DFT results

La2AuGe (space group Amm2)
functional: DFT-HSE06
transverse speed of sound in a polycrystal: 1.912 km/s
elastic Debye temperature: 209.7 K

Ca₂ZnSSe₂ (space group Cmc2₁, No. 36)
functional: DFT-PBEsol
transverse speed of sound in a polycrystal: 2.027 km/s
elastic Debye temperature: 226.7 K

Au₂SiS₃ (space group Cc, No. 9)
functional: DFT-PBEsol
transverse speed of sound in a polycrystal: 1.397 km/s
elastic Debye temperature: 167.3 K

LaPdMnGe2 (space group I-4m2)
functional: DFT-HSE06
transverse speed of sound in a polycrystal: 2.750 km/s
elastic Debye temperature: 336.5 K